{"formula": "ZnAl4P2Se4", "sg": "C222, No. 21", "xc": "r²SCAN", "shear modulus [GPa]": 34, "E-modulus [GPa]": 85}